Simulation summary

With r2SCAN, we obtain for the Cu₁₇Sc₂(01-12) surface (No. 166) a surface energy of 1.6 J/m2.